| formula | space group | case | functional | remark | E_b of interstitial B to the vacancy (no ZPE, E_b > 0 for attraction) [eV] | vacancy trap binding energy for the boron interstitial (attraction positive, r2SCAN ZPVE included) [eV] |
|---|---|---|---|---|---|---|
| Ti | #194 | one boron atom captured by a single vacancy, B at a site neighboring 12 Ti | r²SCAN+rVV10 on rescaled r²SCAN geometries | not checked against measurements | 1.21 | 1.28 |